First-principles data

crystal & symmetry & case & theory & remark & surface energy per unit area [J m⁻²] \\
\hline
double perovskite Ca$_2$FeOsO$_6$ & - & (010) surface plane, thickness t = 8.3 Å & PBEsol & doubtful & 1.3 \\
La$_3$Pd$_2$CuAl$_3$ & P$\bar{6}$2m, no. 189 & (10$\bar{1}$0) surface plane, thickness t = 18.8 Å & MACE-MPA-0 (machine-learned potential) & - & 0.9 \\
BaCuZn$_2$ & R3m, no. 160 & (11$\bar{2}$0) surface plane, thickness t = 6.5 Å & r2SCAN & - & 0.7 \\
B2 GdAl & Pm-3m & (110) surface, 7.6 Å film & PBEsol & - & 1.2 \\